DFT results

| Crystal | Space group | Theory | Formation energy [eV per atom] |
|---|---|---|---|
| trigonal CaBiPO6 | P312, no. 149 | DFT-HSE06 | -1.84 |